DFT results

Compound & Case & Theory & Remark & Result \\
\hline
a-In-Zn-O (cation ratio In:Zn = 1:3) & Zn atom (bonded to 4 O; 3.39 Å from the defect) at an O vacancy (charge +2; the missing O was bonded to 2 In and 1 Zn; nearest metals In at 2.4 Å, In at 2.4 Å, Zn at 2.7 Å, Zn at 3.0 Å and Zn at 3.4 Å) & LAK on r2SCAN geometries & such values missed their lab check; a learned potential made the glass & C_Q(⁶⁷Zn) 22.6 MHz \\
amorphous Ga-Zn oxide (Ga:Zn = 1:1) & Zn atom (bonded to 4 O; 4.00 Å from the defect) at interstitial H (charge -1; as H on metal; nearest metals Ga at 1.6 Å, Zn at 2.1 Å, Ga at 2.9 Å, Zn at 3.0 Å and Zn at 3.3 Å) & LAK on r2SCAN geometries & such values missed their lab check; a learned potential made the glass; usually not the lowest form at this charge & C_Q(⁶⁷Zn) 7.6 MHz \\
a-In-Zn-O (cation ratio In:Zn = 1:2) & Zn atom (bonded to 4 O; 3.98 Å from the defect) at an O vacancy holding two H (charge +2; as one H on metal and a hydroxyl; the missing O was bonded to 2 In and 1 Zn; nearest metals Zn at 1.9 Å, In at 2.0 Å, In at 2.0 Å, In at 3.2 Å and Zn at 3.9 Å) & DFT-r2SCAN & such values missed their lab check; a learned potential made the glass & C_Q(⁶⁷Zn) -17.6 MHz; EFG tensor asymmetry 0.26 \\
a-In-Zn-O (cation ratio In:Zn = 2:1) & Zn atom (bonded to 4 O; 3.75 Å from the defect) at an O vacancy holding two H (charge 0; as two H on metals; the missing O was bonded to 4 In; nearest metals In at 2.1 Å, In at 2.3 Å, In at 2.4 Å, In at 2.8 Å and Zn at 3.7 Å) & HSE06 on r2SCAN geometries & such values missed their lab check; a learned potential made the glass & C_Q(⁶⁷Zn) 19.5 MHz \\